Computed values

At the PBE level, Pb substituting for Sn (8-fold site) in shandite-type Ni3Sn2S2 [R-3m] (1 in 8) (remark: doubtful: it includes the strain energy of another functional's geometry) shows a substitution energy of 0.25 eV.